According to Boltzmann equation in r²SCAN+U, with Fe's mass set to 300, MgFeCrO4 [Imma] (temperature: 300, mass of: Fe, mass: 300.0) (remark: without scattering by spins) has a mean lattice thermal conductivity at 300 K by the Boltzmann equation in r2SCAN+U, with one element's mass changed of 20.75 W/(m K), a lattice thermal conductivity in its best direction at 300 K by the Boltzmann equation in r2SCAN+U, with one element's mass changed of 21.75 W/(m K), a lattice thermal conductivity in its worst direction at 300 K by the Boltzmann equation in r2SCAN+U, with one element's mass changed of 19.14 W/(m K), a ratio of the best direction's lattice thermal conductivity to the worst's at 300 K by the Boltzmann equation in r2SCAN+U, with one element's mass changed of 1.14, a mean lattice thermal conductivity with one isotope of each element at 300 K by the Boltzmann equation in r2SCAN+U, with one element's mass changed of 21.12 W/(m K) and a lattice thermal conductivity along a at 300 K by the Boltzmann equation in r2SCAN+U, with one element's mass changed of 21.75 W/(m K).
According to Boltzmann equation in r²SCAN+U, with Ca's mass set to 87.6, RaCaCu2O4 [P4/mmm] (temperature: 300, grain: 50, mass of: Ca, mass: 87.6) (remark: without scattering by spins) has a mean lattice thermal conductivity at 300 K by the Boltzmann equation in r2SCAN+U, with one element's mass changed of 4.52 W/(m K), a lattice thermal conductivity in its best direction at 300 K by the Boltzmann equation in r2SCAN+U, with one element's mass changed of 5.51 W/(m K), a lattice thermal conductivity in its worst direction at 300 K by the Boltzmann equation in r2SCAN+U, with one element's mass changed of 2.55 W/(m K), a ratio of the best direction's lattice thermal conductivity to the worst's at 300 K by the Boltzmann equation in r2SCAN+U, with one element's mass changed of 2.16, a mean lattice thermal conductivity with one isotope of each element at 300 K by the Boltzmann equation in r2SCAN+U, with one element's mass changed of 4.54 W/(m K) and a lattice thermal conductivity along a at 300 K by the Boltzmann equation in r2SCAN+U, with one element's mass changed of 5.51 W/(m K).
According to Boltzmann equation in r²SCAN+U, with Fe's mass set to 24.3, Mg2FeO4 [Cmmm] (temperature: 300, mass of: Fe, mass: 24.3) (remark: without scattering by spins) has a mean lattice thermal conductivity at 300 K by the Boltzmann equation in r2SCAN+U, with one element's mass changed of 22.39 W/(m K), a lattice thermal conductivity in its best direction at 300 K by the Boltzmann equation in r2SCAN+U, with one element's mass changed of 36.19 W/(m K), a lattice thermal conductivity in its worst direction at 300 K by the Boltzmann equation in r2SCAN+U, with one element's mass changed of 14.85 W/(m K), a ratio of the best direction's lattice thermal conductivity to the worst's at 300 K by the Boltzmann equation in r2SCAN+U, with one element's mass changed of 2.44, a mean lattice thermal conductivity with one isotope of each element at 300 K by the Boltzmann equation in r2SCAN+U, with one element's mass changed of 23.40 W/(m K) and a lattice thermal conductivity along a at 300 K by the Boltzmann equation in r2SCAN+U, with one element's mass changed of 16.13 W/(m K).
At the Boltzmann equation in r²SCAN+U, with Bi's mass set to 87.6 level, α-BiFeO3 (temperature: 300, mass of: Bi, mass: 87.6) (remark: without scattering by spins) shows a mean lattice thermal conductivity at 300 K by the Boltzmann equation in r2SCAN+U, with one element's mass changed of 4.09 W/(m K), a lattice thermal conductivity in its best direction at 300 K by the Boltzmann equation in r2SCAN+U, with one element's mass changed of 4.11 W/(m K), a lattice thermal conductivity in its worst direction at 300 K by the Boltzmann equation in r2SCAN+U, with one element's mass changed of 4.08 W/(m K), a ratio of the best direction's lattice thermal conductivity to the worst's at 300 K by the Boltzmann equation in r2SCAN+U, with one element's mass changed of 1.01, a mean lattice thermal conductivity with one isotope of each element at 300 K by the Boltzmann equation in r2SCAN+U, with one element's mass changed of 4.09 W/(m K) and a lattice thermal conductivity along a at 300 K by the Boltzmann equation in r2SCAN+U, with one element's mass changed of 4.08 W/(m K).
At the Boltzmann equation in r²SCAN+U, with Ba's mass set to 87.6 level, BaCu2O2 [I41/amd] (temperature: 300, mass of: Ba, mass: 87.6) shows a mean lattice thermal conductivity at 300 K by the Boltzmann equation in r2SCAN+U, with one element's mass changed of 2.81 W/(m K), a lattice thermal conductivity in its best direction at 300 K by the Boltzmann equation in r2SCAN+U, with one element's mass changed of 3.00 W/(m K), a lattice thermal conductivity in its worst direction at 300 K by the Boltzmann equation in r2SCAN+U, with one element's mass changed of 2.41 W/(m K), a ratio of the best direction's lattice thermal conductivity to the worst's at 300 K by the Boltzmann equation in r2SCAN+U, with one element's mass changed of 1.25, a mean lattice thermal conductivity with one isotope of each element at 300 K by the Boltzmann equation in r2SCAN+U, with one element's mass changed of 2.82 W/(m K) and a mean width of the phonons, as a share of their frequency, at 300 K by the Boltzmann equation in r2SCAN+U, with one element's mass changed of 4.07 %.
According to Boltzmann equation in r²SCAN+U, with Ti's mass set to 72.6, Ni4TiGeO8 [F-43m] (temperature: 300, mass of: Ti, mass: 72.6) (remark: without scattering by spins) has a mean lattice thermal conductivity at 300 K by the Boltzmann equation in r2SCAN+U, with one element's mass changed of 26.45 W/(m K), a lattice thermal conductivity in its best direction at 300 K by the Boltzmann equation in r2SCAN+U, with one element's mass changed of 26.45 W/(m K), a lattice thermal conductivity in its worst direction at 300 K by the Boltzmann equation in r2SCAN+U, with one element's mass changed of 26.45 W/(m K), a ratio of the best direction's lattice thermal conductivity to the worst's at 300 K by the Boltzmann equation in r2SCAN+U, with one element's mass changed of 1.00, a mean lattice thermal conductivity with one isotope of each element at 300 K by the Boltzmann equation in r2SCAN+U, with one element's mass changed of 27.01 W/(m K) and a lattice thermal conductivity along a at 300 K by the Boltzmann equation in r2SCAN+U, with one element's mass changed of 26.45 W/(m K).
According to Boltzmann equation in r²SCAN+U, with Ti's mass set to 200, ordered inverse spinel Mn2TiO4 (temperature: 300, mass of: Ti, mass: 200.0) (remark: without scattering by spins) has a mean lattice thermal conductivity at 300 K by the Boltzmann equation in r2SCAN+U, with one element's mass changed of 5.63 W/(m K), a lattice thermal conductivity in its best direction at 300 K by the Boltzmann equation in r2SCAN+U, with one element's mass changed of 5.98 W/(m K), a lattice thermal conductivity in its worst direction at 300 K by the Boltzmann equation in r2SCAN+U, with one element's mass changed of 5.46 W/(m K), a ratio of the best direction's lattice thermal conductivity to the worst's at 300 K by the Boltzmann equation in r2SCAN+U, with one element's mass changed of 1.10, a mean lattice thermal conductivity with one isotope of each element at 300 K by the Boltzmann equation in r2SCAN+U, with one element's mass changed of 5.68 W/(m K) and a lattice thermal conductivity along a at 300 K by the Boltzmann equation in r2SCAN+U, with one element's mass changed of 5.46 W/(m K).
According to Boltzmann equation in r²SCAN+U, with Hg's mass set to 65.4, Mg6HgMnO8 [P4/mmm] (temperature: 300, grain: 20, mass of: Hg, mass: 65.4) (remark: without scattering by spins) has a mean lattice thermal conductivity at 300 K by the Boltzmann equation in r2SCAN+U, with one element's mass changed of 5.07 W/(m K), a lattice thermal conductivity in its best direction at 300 K by the Boltzmann equation in r2SCAN+U, with one element's mass changed of 5.54 W/(m K), a lattice thermal conductivity in its worst direction at 300 K by the Boltzmann equation in r2SCAN+U, with one element's mass changed of 4.14 W/(m K), a ratio of the best direction's lattice thermal conductivity to the worst's at 300 K by the Boltzmann equation in r2SCAN+U, with one element's mass changed of 1.34, a mean lattice thermal conductivity with one isotope of each element at 300 K by the Boltzmann equation in r2SCAN+U, with one element's mass changed of 5.12 W/(m K) and a lattice thermal conductivity along a at 300 K by the Boltzmann equation in r2SCAN+U, with one element's mass changed of 5.54 W/(m K).
At the Boltzmann equation in r²SCAN+U, with Zr's mass set to 47.9 level, ZrV2O4 [Cmmm] (temperature: 300, mass of: Zr, mass: 47.9) (remark: without scattering by spins) shows a mean lattice thermal conductivity at 300 K by the Boltzmann equation in r2SCAN+U, with one element's mass changed of 17.20 W/(m K), a lattice thermal conductivity in its best direction at 300 K by the Boltzmann equation in r2SCAN+U, with one element's mass changed of 28.84 W/(m K), a lattice thermal conductivity in its worst direction at 300 K by the Boltzmann equation in r2SCAN+U, with one element's mass changed of 10.60 W/(m K), a ratio of the best direction's lattice thermal conductivity to the worst's at 300 K by the Boltzmann equation in r2SCAN+U, with one element's mass changed of 2.72, a mean lattice thermal conductivity with one isotope of each element at 300 K by the Boltzmann equation in r2SCAN+U, with one element's mass changed of 17.31 W/(m K) and a lattice thermal conductivity along a at 300 K by the Boltzmann equation in r2SCAN+U, with one element's mass changed of 10.60 W/(m K).
According to Boltzmann equation in r²SCAN+U, with I's mass set to 260, GdCu6O8I [Fm-3m] (temperature: 300, mass of: I, mass: 260.0) (remark: without scattering by electrons or spins; metallic, and in good metals electrons carry most of the heat; the lattice part leaves out scattering by electrons, so may be too high) has a mean lattice thermal conductivity at 300 K by the Boltzmann equation in r2SCAN+U, with one element's mass changed of 9.44 W/(m K), a lattice thermal conductivity in its best direction at 300 K by the Boltzmann equation in r2SCAN+U, with one element's mass changed of 9.44 W/(m K), a lattice thermal conductivity in its worst direction at 300 K by the Boltzmann equation in r2SCAN+U, with one element's mass changed of 9.44 W/(m K), a ratio of the best direction's lattice thermal conductivity to the worst's at 300 K by the Boltzmann equation in r2SCAN+U, with one element's mass changed of 1.00, a mean lattice thermal conductivity with one isotope of each element at 300 K by the Boltzmann equation in r2SCAN+U, with one element's mass changed of 9.60 W/(m K) and a lattice thermal conductivity along a at 300 K by the Boltzmann equation in r2SCAN+U, with one element's mass changed of 9.44 W/(m K).
According to Boltzmann equation in r²SCAN+U, with Ti's mass set to 150, Ti2V4O9 [P-3c1] (temperature: 300, grain: 50, mass of: Ti, mass: 150.0) (remark: without scattering by spins) has a mean lattice thermal conductivity at 300 K by the Boltzmann equation in r2SCAN+U, with one element's mass changed of 11.63 W/(m K), a lattice thermal conductivity in its best direction at 300 K by the Boltzmann equation in r2SCAN+U, with one element's mass changed of 11.69 W/(m K), a lattice thermal conductivity in its worst direction at 300 K by the Boltzmann equation in r2SCAN+U, with one element's mass changed of 11.50 W/(m K), a ratio of the best direction's lattice thermal conductivity to the worst's at 300 K by the Boltzmann equation in r2SCAN+U, with one element's mass changed of 1.02, a mean lattice thermal conductivity with one isotope of each element at 300 K by the Boltzmann equation in r2SCAN+U, with one element's mass changed of 11.85 W/(m K) and a lattice thermal conductivity along a at 300 K by the Boltzmann equation in r2SCAN+U, with one element's mass changed of 11.69 W/(m K).
At the Boltzmann equation in r²SCAN+U, with Ca's mass set to 160 level, Ca2Mn3O8 [C2/m] (temperature: 300, mass of: Ca, mass: 160.0) (remark: without scattering by spins) shows a mean lattice thermal conductivity at 300 K by the Boltzmann equation in r2SCAN+U, with one element's mass changed of 11.58 W/(m K), a lattice thermal conductivity in its best direction at 300 K by the Boltzmann equation in r2SCAN+U, with one element's mass changed of 13.70 W/(m K), a lattice thermal conductivity in its worst direction at 300 K by the Boltzmann equation in r2SCAN+U, with one element's mass changed of 9.71 W/(m K), a ratio of the best direction's lattice thermal conductivity to the worst's at 300 K by the Boltzmann equation in r2SCAN+U, with one element's mass changed of 1.41, a mean lattice thermal conductivity with one isotope of each element at 300 K by the Boltzmann equation in r2SCAN+U, with one element's mass changed of 11.80 W/(m K) and a lattice thermal conductivity along a at 300 K by the Boltzmann equation in r2SCAN+U, with one element's mass changed of 10.02 W/(m K).
According to Boltzmann equation in r²SCAN+U, with Ga's mass set to 52, GaSbO4 [Cmmm] (temperature: 300, mass of: Ga, mass: 52.0) has a mean lattice thermal conductivity at 300 K by the Boltzmann equation in r2SCAN+U, with one element's mass changed of 34.49 W/(m K), a lattice thermal conductivity in its best direction at 300 K by the Boltzmann equation in r2SCAN+U, with one element's mass changed of 47.89 W/(m K), a lattice thermal conductivity in its worst direction at 300 K by the Boltzmann equation in r2SCAN+U, with one element's mass changed of 18.87 W/(m K), a ratio of the best direction's lattice thermal conductivity to the worst's at 300 K by the Boltzmann equation in r2SCAN+U, with one element's mass changed of 2.54, a mean lattice thermal conductivity with one isotope of each element at 300 K by the Boltzmann equation in r2SCAN+U, with one element's mass changed of 34.88 W/(m K) and a mean width of the phonons, as a share of their frequency, at 300 K by the Boltzmann equation in r2SCAN+U, with one element's mass changed of 0.90 %.
According to Boltzmann equation in r²SCAN+U, with Ga's mass set to 52, GaVO4 [Cmcm] (temperature: 300, mass of: Ga, mass: 52.0) has a mean lattice thermal conductivity at 300 K by the Boltzmann equation in r2SCAN+U, with one element's mass changed of 13.59 W/(m K), a lattice thermal conductivity in its best direction at 300 K by the Boltzmann equation in r2SCAN+U, with one element's mass changed of 16.47 W/(m K), a lattice thermal conductivity in its worst direction at 300 K by the Boltzmann equation in r2SCAN+U, with one element's mass changed of 11.73 W/(m K), a ratio of the best direction's lattice thermal conductivity to the worst's at 300 K by the Boltzmann equation in r2SCAN+U, with one element's mass changed of 1.40, a mean lattice thermal conductivity with one isotope of each element at 300 K by the Boltzmann equation in r2SCAN+U, with one element's mass changed of 13.65 W/(m K) and a mean width of the phonons, as a share of their frequency, at 300 K by the Boltzmann equation in r2SCAN+U, with one element's mass changed of 1.52 %.
At the Boltzmann equation in r²SCAN+U, with La's mass set to 40 level, La2MgNiO6 [R-3] (temperature: 300, mass of: La, mass: 40.0) shows a mean lattice thermal conductivity at 300 K by the Boltzmann equation in r2SCAN+U, with one element's mass changed of 4.03 W/(m K), a lattice thermal conductivity in its best direction at 300 K by the Boltzmann equation in r2SCAN+U, with one element's mass changed of 4.55 W/(m K), a lattice thermal conductivity in its worst direction at 300 K by the Boltzmann equation in r2SCAN+U, with one element's mass changed of 3.77 W/(m K), a ratio of the best direction's lattice thermal conductivity to the worst's at 300 K by the Boltzmann equation in r2SCAN+U, with one element's mass changed of 1.21, a mean lattice thermal conductivity with one isotope of each element at 300 K by the Boltzmann equation in r2SCAN+U, with one element's mass changed of 4.05 W/(m K) and a mean width of the phonons, as a share of their frequency, at 300 K by the Boltzmann equation in r2SCAN+U, with one element's mass changed of 2.40 %.
At the Boltzmann equation in r²SCAN+U, with Ti's mass set to 157.2 level, FeTi2O5 [Cmcm] (temperature: 300, mass of: Ti, mass: 157.2) (remark: without scattering by spins) shows a mean lattice thermal conductivity at 300 K by the Boltzmann equation in r2SCAN+U, with one element's mass changed of 6.89 W/(m K), a lattice thermal conductivity in its best direction at 300 K by the Boltzmann equation in r2SCAN+U, with one element's mass changed of 8.21 W/(m K), a lattice thermal conductivity in its worst direction at 300 K by the Boltzmann equation in r2SCAN+U, with one element's mass changed of 5.95 W/(m K), a ratio of the best direction's lattice thermal conductivity to the worst's at 300 K by the Boltzmann equation in r2SCAN+U, with one element's mass changed of 1.38, a mean lattice thermal conductivity with one isotope of each element at 300 K by the Boltzmann equation in r2SCAN+U, with one element's mass changed of 6.93 W/(m K) and a lattice thermal conductivity along a at 300 K by the Boltzmann equation in r2SCAN+U, with one element's mass changed of 8.21 W/(m K).